First-principles data

formula  space group  system  method  remark  result
FeOCl-type BrNTi  -  atomically thin sheet, 1 ML  LDA  -  ionisation energy 6.36 eV
NbW2MoS8  Pmm2  Br substituting for S (next to 2 Mo and 1 W), 1 in 32  PET-OMat-S (machine-learned potential)  doubtful: it includes the strain energy of another functional's geometry  ΔE_sub 1.01 eV
HfTiSi4  F222  neutral Ti vacancy, 36-atom cell  GGA-PBEsol  -  electronic density of states near the Fermi level (within about 0.4 eV) 0.380 states/eV per atom
Ga4SSeTe2  Cm  -  rVV10  -  atomic volume 27.9 Å^3/atom
BiLiO3  R-3c  (11-20) surface plane, 10.9-Å-thick slab  r²SCAN  -  ionisation energy 7.69 eV
MgO3Zn2  Cmc2_1  (110) surface plane, 9.7-Å-thick slab  SevenNet-l3i5 (machine-learned potential)  -  surface formation energy 1.04 J m⁻²
zinc-blende CGe  F-43m  neutral Li interstitial defect, 32-site supercell  HSE  -  computed widest band gap in the vicinity of the Fermi level 2.217 eV; computed E_gap (HOMO-LUMO) 0.000 eV
Co6Fe  R-3m  (11-20) surface plane, 4.9-Å-thick slab  GGA-PBEsol  -  work function Φ 4.45 eV
Pb2SeTe  R-3m  Li substitutional on Pb, site fraction 1/14  GGA-PBEsol  -  unit cell dimension a 4.402 Å; c-axis lattice parameter 21.54 Å; avg. dopant–NN distance (6 neighbors) 3.017 Å; change in cell volume per atom -2.217 %
C2NNbZr2  P-3m1  Ta substitutional on Nb, site fraction 1/4  r2SCAN+SOC  -  ΔE_sub -0.12 eV
In2ScAlO6  Cm  -  PW91  doubtful  direction-averaged hole mass mh (harmonic mean) 3.123 m_0
Pb2SSe  R-3m  neutral S-on-Se antisite defect, biaxial ε∥ = +1.5% in (0001) ({111} in cubic indices), 28 atoms/cell, μi from the pure elements  PW91  doubtful: it includes the strain energy of another functional's geometry  formation energy E_f -0.13 eV